{"formula": "Sr2Bi2O5", "sg": "Ima2", "xc": "r²SCAN with spin–orbit coupling", "SOC-induced valence-band spin splitting [meV]": 56, "valence-band spin-splitting coefficient α [eV Å]": 0.78, "energy separation of the spin-split conduction bands [meV]": 150, "spin-splitting parameter α of the conduction band [eV Å]": 1.1}
{"formula": "AgHg2RhF8", "sg": "P2/m", "xc": "r²SCAN with spin–orbit coupling", "SOC-induced valence-band spin splitting [meV]": 0.00, "valence-band spin-splitting coefficient α [eV Å]": 0.00, "energy separation of the spin-split conduction bands [meV]": 0.00, "spin-splitting parameter α of the conduction band [eV Å]": 0.00}
{"formula": "Fr2PdAs2", "sg": "Cmcm", "xc": "r²SCAN with spin–orbit coupling", "SOC-induced valence-band spin splitting [meV]": 0.00, "valence-band spin-splitting coefficient α [eV Å]": 0.00, "energy separation of the spin-split conduction bands [meV]": 0.00, "spin-splitting parameter α of the conduction band [eV Å]": 0.00}
{"formula": "LiBa4Bi3O12", "sg": "Im-3m", "xc": "r²SCAN with spin–orbit coupling", "SOC-induced valence-band spin splitting [meV]": 0.00, "valence-band spin-splitting coefficient α [eV Å]": 0.00, "energy separation of the spin-split conduction bands [meV]": 0.00, "spin-splitting parameter α of the conduction band [eV Å]": 0.00}
{"formula": "C13H11NO", "sg": "P-1", "xc": "r²SCAN with spin–orbit coupling", "SOC-induced valence-band spin splitting [meV]": 0.00, "valence-band spin-splitting coefficient α [eV Å]": 0.00, "energy separation of the spin-split conduction bands [meV]": 0.00, "spin-splitting parameter α of the conduction band [eV Å]": 0.00}
{"formula": "C26H22N4O10Zn2", "sg": "P-1", "xc": "r²SCAN with spin–orbit coupling", "SOC-induced valence-band spin splitting [meV]": 0.00, "valence-band spin-splitting coefficient α [eV Å]": 0.00, "energy separation of the spin-split conduction bands [meV]": 0.00, "spin-splitting parameter α of the conduction band [eV Å]": 0.00}
{"formula": "SrAgAsO4", "sg": "Imma", "xc": "r²SCAN with spin–orbit coupling", "SOC-induced valence-band spin splitting [meV]": 0.00, "valence-band spin-splitting coefficient α [eV Å]": 0.00, "energy separation of the spin-split conduction bands [meV]": 0.00, "spin-splitting parameter α of the conduction band [eV Å]": 0.00}
{"formula": "Rb2Zr(PO4)2", "sg": "P-3", "xc": "r²SCAN with spin–orbit coupling", "SOC-induced valence-band spin splitting [meV]": 0.00, "valence-band spin-splitting coefficient α [eV Å]": 0.00, "energy separation of the spin-split conduction bands [meV]": 0.00, "spin-splitting parameter α of the conduction band [eV Å]": 0.00}
{"formula": "RbLiSe", "sg": "P4/nmm", "xc": "r²SCAN with spin–orbit coupling", "SOC-induced valence-band spin splitting [meV]": 0.00, "valence-band spin-splitting coefficient α [eV Å]": 0.00, "energy separation of the spin-split conduction bands [meV]": 0.00, "spin-splitting parameter α of the conduction band [eV Å]": 0.00}
{"formula": "BaAl4Se7", "sg": "Pc", "xc": "r²SCAN with spin–orbit coupling", "SOC-induced valence-band spin splitting [meV]": 0.00, "valence-band spin-splitting coefficient α [eV Å]": 0.09, "energy separation of the spin-split conduction bands [meV]": 0.00}
{"formula": "C6H10N4O8S2Zn", "sg": "P-1", "xc": "r²SCAN with spin–orbit coupling", "SOC-induced valence-band spin splitting [meV]": 0.00, "valence-band spin-splitting coefficient α [eV Å]": 0.00, "energy separation of the spin-split conduction bands [meV]": 0.00, "spin-splitting parameter α of the conduction band [eV Å]": 0.00}
{"formula": "KBaCuBr4", "sg": "P21/m", "xc": "r²SCAN with spin–orbit coupling", "SOC-induced valence-band spin splitting [meV]": 0.00, "valence-band spin-splitting coefficient α [eV Å]": 0.00, "energy separation of the spin-split conduction bands [meV]": 0.00, "spin-splitting parameter α of the conduction band [eV Å]": 0.00}